Simulation summary

Within DFT (r2SCAN), ScZnAl (space group P63mc) is found to have an E_f of -0.49 eV atom⁻¹.